DFT results

| Crystal | Space group | System | Functional | Density of states within about 0.2 eV of the Fermi energy [states/eV per atom] |
|---|---|---|---|---|
| Ti3VC2As2 | P3m1 | lattice parameters set to Ti3VC2Sb2 values | HSE12 | 0.346 |